Computed values

YTi₂ (R-3m, No. 166) | r²SCAN | calculated density 4.721 g cm⁻³ | average nearest-neighbor distance 2.916 Å | a-axis length 3.157 Å | c-axis length 22.57 Å | average nearest-neighbor distance at the 12-coordinate Ti site 3.092 Å
K₂ZnSiTe₄ (I-42m, No. 121) | LDA | formation energy per atom -0.62 eV/atom
NaDyS₂ (R-3m, No. 166), +2% biaxial strain in the (11-20) plane | PBEsol (remark: without LO-TO splitting) | top zone-centre optical mode 259 cm^-1
ordered In₀.₅Al₀.₅Sb₀.₂₅As₀.₇₅ (P-4m2, No. 115) | PET-OMat-S (machine-learned potential) | mean atomic volume 27.9 A^3/atom
TiMo₂NbC₂ (Pm, No. 6) | r²SCAN | calculated band gap Eg 0.00 eV
SnGeSi (C2/m), -0.8% biaxial strain in the (100) plane | r²SCAN | d_max from Sn to its first coordination shell 2.812 Å | perpendicular strain ε⊥ along the (100) normal 0.401 %
ordered Ge₀.₂₅Si₀.₇₅ (P2/m, No. 10), -0.5% biaxial strain in the (010) plane | Tersoff (force field) | softest optical mode frequency at q = 0 (negative if unstable) 133.0 cm^-1
LaTi₂Ir₂ (I4/mmm, No. 139) | HSE06 | softest optical mode frequency at q = 0 (negative if unstable) 95.79 cm^-1